Simulation summary

At the PBE0-D3(BJ)/SMD//B3LYP-D4 with no outer waters level, the aqueous equilibrium [Y(SO4)(H2O)7]⁺ + SO4²⁻ ⇌ [Y(SO4)2(H2O)7]⁻ (ligand, in any protonation state: sulfate) (remark: the same calculation in ωB97M-V/SMD missed its lab check; the method's mean absolute error on like measurements is 10.0 log units) shows a base-10 logarithm of the binding constant K at 25 °C of 5.6. According to LAK on r²SCAN geometries, a Zn atom (with a share of the trapped electrons; neighbours O at 1.95, 2.00 and 2.07 Å; nearest metal Ga at 2.41 Å; 4.01 Å from the defect) at interstitial H (charge -1; as a hydroxyl; nearest metals Zn at 2.2 Å, Zn at 2.4 Å, Zn at 2.4 Å, Zn at 2.5 Å and Zn at 2.6 Å) in amorphous Ga-Zn oxide (Ga:Zn = 1:2) (remark: such values missed their lab check; a learned potential made the glass; metals trap two of the electrons, and in HSE06 such forms are almost never as stable as charge +1; includes a lasting rearrangement of the glass) has a zinc-67 quadrupolar coupling C_Q of -18.6 MHz and an asymmetry ηQ of the quadrupole coupling tensor of 0.30. At the PBEsol on r²SCAN+rVV10 geometries level, a freestanding anatase (I41/amd) TiO2 (101) slab with 6 cation layers (1 Si_Ti in a bare 2×1 cell of 39 Å², dopants in the first subsurface cation layer) (remark: the same calculation in r2SCAN+rVV10 missed its lab check) shows an E_seg (vs. middle of the slab, negative = favorable) of -0.070 eV per Si. At the PW6B95-D3(BJ)//ωB97X-D3(BJ) level, gas-phase ligand exchange between NbI5 and TiCl4 to form NbClI4 and TiCl3I (remark: not checked against measurements) shows an enthalpy of the singlet transition state for step 2 of 2 relative to the separated reactants at 298 K of -22.5 kJ/mol.